Simulation summary

DFT (r2SCAN) gives Rb2GeB4O9 in P2_1, no. 4 an effective mass of holes in the a direction of 20 m_0 and a mh* (∥ b) of 43 m_0.
DFT (r2SCAN) predicts that AlSbO4 in Pnc2, no. 30 has a m*h,∥c of 1.5 m_0, a mh* (∥ b) of 3.0 m_0 and an effective mass of holes in the a direction of 7.5 m_0.
r²SCAN+rVV10 predicts that CsRb2SbSe4 in I-4, no. 82 has a m* of holes parallel to the (001) plane of 1.8 m_0 and a m*h,∥c of 3.9 m_0.
r²SCAN+rVV10 gives ZrSnS3 in Pnma an effective mass of holes in the a direction of 0.60 m_0, a mh* (∥ b) of 0.81 m_0 and a m*h,∥c of 1.4 m_0.
r²SCAN+rVV10 predicts that Rb2PBr5 in I4mm, no. 107 has a m* of holes parallel to the (001) plane of 1.2 m_0.
DFT (r2SCAN) gives NaSrCuS2 in P2/c an effective mass of holes at 7° to the a-axis of 0.85 m_0, a mh* (∥ b) of 1.6 m_0 and a hole effective mass at 7 degrees from the direction perpendicular to the ab plane of 1.6 m_0.
r²SCAN+U gives CrTcF6 in C2/m a valence-band hole effective mass at an angle of 4° to the reciprocal axis a* of 1.3 m_0, a mh* (∥ b) of 4.9 m_0 and a hole effective mass at 4° from the c axis of 5.4 m_0.
DFT (r2SCAN) predicts that CaYb2O4 in Pnma, no. 62 has a mh* (∥ b) of 1.8 m_0, a m*h,∥c of 6.6 m_0 and an effective mass of holes in the a direction of 15 m_0.
r²SCAN+rVV10 predicts that C12H15ClN2OS in P-1 has a valence-band hole effective mass at an angle of 6° to the reciprocal axis a* of 17 m_0.
r²SCAN+U gives Na2FeRhO4 in P2/m, no. 10 an effective mass of holes in the a direction of 1.4 m_0, a mh* (∥ b) of 1.9 m_0 and a mh* (⊥ ab plane) of 46 m_0.
DFT (r2SCAN) gives LiTaO2 in P6_3/mmc, no. 194 a m* of holes parallel to the (001) plane of 0.57 m_0 and a m*h,∥c of 1.5 m_0.
r²SCAN+rVV10 gives K2LiMgCl5 in Cmc2_1, no. 36 an effective mass of holes in the a direction of 1.1 m_0 and a m*h,∥c of 37 m_0.
DFT (r2SCAN) predicts that AgHfSi2O7 in C2, no. 5 has an effective hole mass mh parallel to [101] of 4.0 m_0, a mh* (∥ b) of 4.1 m_0 and a hole effective mass along a direction 20° from [10−1] of 16 m_0.
r²SCAN+U predicts that Cd4CrPaO8 in R3m, no. 160 has a m* of holes parallel to the (001) plane of 16 m_0 and a m*h,∥c of 19 m_0.
r²SCAN+rVV10 gives NH4Zn(HPO4)(H2PO4) in P2_1/c, no. 14 a hole effective mass at 3° from the c axis of 10 m_0.
DFT (r2SCAN) predicts that AgBiZrS4 in Imma has a m*h,∥c of 0.38 m_0, an effective mass of holes in the a direction of 0.72 m_0 and a mh* (∥ b) of 0.81 m_0.